First-principles data

At the derived from AMSET without the carriers' screening of phonons (r²SCAN's bands fitted to HSE06's, with spin-orbit coupling), and from the phonons' Boltzmann equation (r²SCAN) level, AgCu2Sc3Se6 (P31m) (temperature: 300) shows a ZT_max (n-type, T = 900 K, κph scaled from 300 K) of 1.80.